First-principles data

MnB₄ (space group Pnnm), ε_[100] = +1.5%, uniaxial; DFT (PBEsol); magnetic moment per atom: 0.10 μB/atom
Mg2MnCl6 (space group C2/m), spins alternating (010) planes; hybrid DFT (HSE06); magnetic moment per atom: 0.00 μB/atom
Mn₆BSi₂ (space group P-62m), ferromagnetic (0001) sheets with alternating magnetization; SCAN; magnetic moment per atom: 0.78 μB/atom
MnSn₂ (space group I4/mcm); DFT (r2SCAN); magnetic moment per atom: 1.17 μB/atom